At the r2SCAN+rVV10 level, the yttrium iridium telluride Y5Ir2Te2 (space group Cmce, no. 64) shows an Y–Ir nearest-neighbor distance of 2.87 angstrom and an Y–Te nearest-neighbor distance of 3.22 angstrom.
At the r²SCAN level, Y2Ge (space group Cmcm) shows an Y–Ge nearest-neighbor distance of 2.94 angstrom.
According to r²SCAN, AlRuIrO6 (space group P-31c) has an Al–O nearest-neighbor distance of 1.88 angstrom, an Ir–O nearest-neighbor distance of 1.97 angstrom and a Ru–O nearest-neighbor distance of 1.97 angstrom.
According to r²SCAN, the calcium ruthenium niobium oxide Ca2RuNbO6 (space group P2_1/m, no. 11) has a Nb–O nearest-neighbor distance of 1.97 angstrom, a Ru–O nearest-neighbor distance of 2.01 angstrom and a Ca–O nearest-neighbor distance of 2.33 angstrom.
At the r²SCAN level, LaSiF (space group Cmcm, no. 63) shows a distance between nearest silicon atoms of 2.35 angstrom and a La–F nearest-neighbor distance of 2.57 angstrom.
According to r²SCAN, CaLa2Y6 intermetallic (space group P-1, no. 2) has a La–Y nearest-neighbor distance of 3.58 angstrom, a distance between nearest yttrium atoms of 3.61 angstrom and a Ca–Y nearest-neighbor distance of 3.65 angstrom.
According to r²SCAN, Co2CuGe2 (space group Pmma) has a Co–Ge nearest-neighbor distance of 2.36 angstrom and a distance between nearest copper atoms of 2.48 angstrom.
According to r²SCAN, K2YF6 (space group P-62m) has an Y–F nearest-neighbor distance of 2.26 angstrom and a K–F nearest-neighbor distance of 2.61 angstrom.
According to r2SCAN+U, the calcium iron iridium oxide Ca2FeIrO6 (space group C2/m, no. 12) has an Ir–O nearest-neighbor distance of 1.96 angstrom, a Fe–O nearest-neighbor distance of 1.99 angstrom and a Ca–O nearest-neighbor distance of 2.31 angstrom.
According to r2SCAN+rVV10, K2U2NpS6 (space group C2/m) has a U–S nearest-neighbor distance of 2.75 angstrom, a Np–S nearest-neighbor distance of 2.80 angstrom and a K–S nearest-neighbor distance of 3.20 angstrom.
According to r²SCAN, Ca3MnGa3Ge2 (space group P-62m) has a Ga–Ge nearest-neighbor distance of 2.74 angstrom, a Mn–Ga nearest-neighbor distance of 2.75 angstrom and a Ca–Ge nearest-neighbor distance of 3.02 angstrom.
According to r²SCAN, Mo2FePt intermetallic (space group Pmmm, no. 47) has a distance between nearest molybdenum atoms of 2.52 angstrom, a distance between nearest iron atoms of 2.70 angstrom and a distance between nearest platinum atoms of 2.70 angstrom.
According to r²SCAN, CrMnGaC (space group P63mc) has a Cr–C nearest-neighbor distance of 1.95 angstrom, a Mn–C nearest-neighbor distance of 2.03 angstrom and a Cr–Ga nearest-neighbor distance of 2.64 angstrom.
At the r2SCAN+U level, the potassium sodium neptunium oxide KNa2NpO4 (space group Fmmm, no. 69) shows a Np–O nearest-neighbor distance of 1.97 angstrom, a Na–O nearest-neighbor distance of 2.38 angstrom and a K–O nearest-neighbor distance of 2.58 angstrom.
According to r2SCAN+U, the barium indium chromium fluoride BaIn2CrF8 (space group P-1, no. 2) has a Cr–F nearest-neighbor distance of 1.96 angstrom, an In–F nearest-neighbor distance of 2.06 angstrom and a Ba–F nearest-neighbor distance of 2.68 angstrom.
According to r2SCAN+rVV10, C20H24N2O10 (space group P-1, no. 2) has a H–O nearest-neighbor distance of 0.96 angstrom, a H–N nearest-neighbor distance of 1.04 angstrom, a C–H nearest-neighbor distance of 1.08 angstrom, a C–O nearest-neighbor distance of 1.23 angstrom and a distance between nearest carbon atoms of 1.38 angstrom.
According to r²SCAN, BaCu2Se2 (space group Fddd) has a Cu–Se nearest-neighbor distance of 2.48 angstrom and a Ba–Se nearest-neighbor distance of 3.26 angstrom.
According to r2SCAN+U, VSb3(PO4)4 (space group Pm, no. 6) has a P–O nearest-neighbor distance of 1.51 angstrom, a V–O nearest-neighbor distance of 1.88 angstrom and a Sb–O nearest-neighbor distance of 1.95 angstrom.
At the r²SCAN level, Ni2RuZn intermetallic (space group P4/mmm, no. 123) shows a Ni–Zn nearest-neighbor distance of 2.54 angstrom and a Ni–Ru nearest-neighbor distance of 2.56 angstrom.
At the r2SCAN+rVV10 level, the cesium beryllium chromium sulfide Cs2BeCrS4 (space group Fddd, no. 70) shows a Be–S nearest-neighbor distance of 2.13 angstrom, a Cr–S nearest-neighbor distance of 2.17 angstrom and a Cs–S nearest-neighbor distance of 3.55 angstrom.
According to r²SCAN, the scandium manganese copper silicide ScMnCuSi2 (space group I-4m2, no. 119) has a distance between nearest silicon atoms of 2.30 angstrom, a Cu–Si nearest-neighbor distance of 2.38 angstrom, a Mn–Si nearest-neighbor distance of 2.38 angstrom and a Sc–Si nearest-neighbor distance of 2.94 angstrom.
At the r²SCAN level, Gd4IrIn (space group F-43m) shows a Gd–Ir nearest-neighbor distance of 2.84 angstrom, a distance between nearest indium atoms of 3.19 angstrom and a Gd–In nearest-neighbor distance of 3.29 angstrom.
At the r2SCAN+rVV10 level, the rubidium protactinium uranium selenide Rb2PaUSe4 (space group P2/m, no. 10) shows a Pa–Se nearest-neighbor distance of 2.92 angstrom, a U–Se nearest-neighbor distance of 2.95 angstrom and a Rb–Se nearest-neighbor distance of 3.39 angstrom.
According to r²SCAN, Ca3Pt2Au intermetallic (space group Cmmm, no. 65) has a Ca–Pt nearest-neighbor distance of 3.00 angstrom and a Ca–Au nearest-neighbor distance of 3.05 angstrom.